First-principles data

According to HSE06 + spin-orbit coupling, In1 S2 Sc1 (space group R3̄m) has an intrinsic charge-carrier density (n_i, 600 K) of 1.8e+16 per cm³ and an intrinsic charge-carrier density (n_i, 900 K) of 4.6e+17 per cm³.
At the r²SCAN + spin-orbit coupling level, Y5ScN6 (space group C2/m) (remark: The undoped crystal's own electrons and holes change the coefficient by 10 μV/K or more up to 10¹⁸ per cm³ at 600 K and up to 10¹⁹ at 900 K, and the second set's often at heavier doping and lower temperature too. Those values, of which some even have their sign reversed, hang on the gap, and on giving electrons and holes the same relaxation time. r2SCAN usually makes a gap too narrow. HSE06 gives these bands a gap of 1.05 eV) shows an intrinsic charge-carrier density (n_i, 300 K) of 6.5e+14 per cm³, an intrinsic charge-carrier density (n_i, 600 K) of 3.4e+17 per cm³ and an intrinsic charge-carrier density (n_i, 900 K) of 3.8e+18 per cm³.
At the HSE06 + spin-orbit coupling level, Hg3 Mg1 Te4 (space group P4̄3m) shows an intrinsic charge-carrier density (n_i, 300 K) of 2.2e+14 per cm³, an intrinsic charge-carrier density (n_i, 600 K) of 6.8e+16 per cm³ and an intrinsic charge-carrier density (n_i, 900 K) of 6.3e+17 per cm³.
At the HSE06 + spin-orbit coupling level, Ca4 S1 Sb2 (space group I4̄2d) shows an intrinsic charge-carrier density (n_i, 900 K) of 5e+15 per cm³.
At the r²SCAN + spin-orbit coupling level, scheelite-type AgIO₄ (remark: The undoped crystal's own electrons and holes change the coefficient by 10 μV/K or more up to 10¹⁸ per cm³ at 300 K, up to 10²⁰ at 600 K and up to 10²¹ at 900 K, and the second set's often at heavier doping and lower temperature too. Those values, of which some even have their sign reversed, hang on the gap, and on giving electrons and holes the same relaxation time. r2SCAN usually makes a gap too narrow. HSE06 gives these bands a gap of 1.62 eV; The holes are so heavy that they may hop rather than move in bands, which the calculation assumes) shows an intrinsic charge-carrier density (n_i, 300 K) of 2.9e+16 per cm³, an intrinsic charge-carrier density (n_i, 600 K) of 4.1e+18 per cm³ and an intrinsic charge-carrier density (n_i, 900 K) of 2.6e+19 per cm³.
At the r²SCAN + spin-orbit coupling level, Bi1 Sb3 Te6 (space group R3̄m) (remark: The undoped crystal's own electrons and holes change the coefficient by 10 μV/K or more up to 10¹⁸ per cm³ at 300 K, up to 10¹⁹ at 600 K and up to 10²⁰ at 900 K, and the second set's often at heavier doping and lower temperature too. Those values hang on the gap, and on giving electrons and holes the same relaxation time. r2SCAN usually makes a gap too narrow. HSE06 gives these bands a gap of 0.14 eV) shows an intrinsic charge-carrier density (n_i, 300 K) of 1.1e+18 per cm³, an intrinsic charge-carrier density (n_i, 600 K) of 1.2e+19 per cm³ and an intrinsic charge-carrier density (n_i, 900 K) of 3.6e+19 per cm³.
According to r²SCAN + spin-orbit coupling, Al1 Au1 Te2 (space group Ibam) has an intrinsic charge-carrier density (n_i, 600 K) of 7.6e+14 per cm³ and an intrinsic charge-carrier density (n_i, 900 K) of 4.3e+16 per cm³.
At the r²SCAN + spin-orbit coupling level, AlSb (space group P42/mnm) (remark: The undoped crystal's own electrons and holes change the coefficient by 10 μV/K or more up to 10¹⁸ per cm³ at 900 K, and the second set's often at heavier doping and lower temperature too. Those values hang on the gap, and on giving electrons and holes the same relaxation time. r2SCAN usually makes a gap too narrow. HSE06 gives these bands a gap of 1.12 eV) shows an intrinsic charge-carrier density (n_i, 600 K) of 3.6e+15 per cm³ and an intrinsic charge-carrier density (n_i, 900 K) of 1.5e+17 per cm³.